Computed values

## (Mg, Ta) co-doped monoclinic Hf0.5Zr0.5O2 (P21/c) with 3.12% Mg and 6.25% Ta on the cation sites, stress-free, Zr15Hf14Ta2MgO64 SQS supercell, one configuration
r2SCAN+rVV10 results
cell angle beta: 99.2 degrees
average volume per cation: 34.39 Å³

## Cl/Ru(0001) at a coverage of 5.3 atoms/nm², recoil ejection of RuCl from the surface, kick along the outward normal to the group fragment of 1 Ru and 1 Cl as a whole with ligands that it shared with its neighbours, which has 9 Ru-Ru and 2 Cl-Ru bonds to the surface and whose Ru lies 1.96 Å below the highest atom, 0.76 nm² cell at 0 K, one trajectory after a recoil of 9.321 eV
r2SCAN molecular dynamics results
ΔE_pot at 153.76 fs: 7.42 eV
ΔE_pot at 198.42 fs: 7.90 eV
ΔE_pot at 256.47 fs: 8.05 eV

## α-molybdenum ditelluride, Rh_Mo center
r2SCAN+rVV10 with HSE06 band edges results
0–0 transition energy for electron capture starting from charge state +1: 0.68 eV
relaxation energy for electron capture in charge state +1: 0.07 eV
full width at half maximum of the emission band at 300 K for electron capture at charge +1: 0.14 eV

## five-coordinate site of α-AlF3(01-12), ligand transfer F* + BBr3 → Br* + BFBr2, which hands Br to a top Al atom (originally bonded to 5 F), in-plane supercell area: 1.92 nm2
ωB97M-V//r2SCAN+rVV10 results
remark: not checked against measurements
energy of the most stable bound state found, relative to the separated reactants: -1.61 eV

## yttrium-doped HfO2 in the polar Pca2_1 phase, Y on 6.25% of cation sites with compensating V_O on 1.56% of O sites, Hf30Y2O63 SQS (one configuration), (111) film strained biaxially by -1%, collective polarization reversal, anions crossing the cation planes, Pbcm-mediated
LDA results
remark: not checked against measurements
activation barrier for ferroelectric switching: 157.5 meV per formula unit
energy difference between the reversed and initial states at fixed dopant positions: 5.8 meV per formula unit
half the switched polarization along c: 66.4 μC cm⁻²

## B-O bond cleavage in B(OH)2-OSi(OH)3 (a borosilicate glass cluster model) by HF with H3O⁺ in aqueous solution, associative (A) path, second alternative to the lowest found, 3 added explicit waters, 1 M preassembled etchant
r2SCAN-D4/SMD//B3LYP-D4 results
remark: this method missed its lab check
Gibbs free energy barrier at 25 °C (largest rise from the reactants or any preceding minimum): 43.4 kJ/mol

## indium gallium zinc oxide (R3m), Au_In center, ordered model, q = 0, defect density 1e20 cm⁻³, orientational average
HSE06 (partly with r2SCAN force constants) + T-matrix and Boltzmann transport results
remark: the same calculation in r2SCAN missed its lab check; the real, disordered material conducts heat much less well
lattice thermal conductivity at 300 K with defect scattering from the mass difference only: 22.1 W/(m·K)
phonon thermal conductivity at 300 K with defect-induced force-constant changes but no mass difference: 22.3 W/(m·K)

## NbAl3 (I4/mmm), D022 structure, in uniaxial strain normal to (001), lateral lattice held
r²SCAN results
remark: past the first instability in r2SCAN
frequency of the softest non-translational phonon mode in a small supercell under 18% tensile strain (negative values denote imaginary modes): -1.50 THz
frequency of the softest non-translational phonon mode in a small supercell under 21% tensile strain (negative values denote imaginary modes): -2.71 THz